Calculated properties

formula & space group & method & theoretical bandgap energy [eV] \\
\hline
nickel vanadium oxide Ni$_2$V$_8$O$_{15}$ & C2/c, No. 15 & r²SCAN+U & 0.00 \\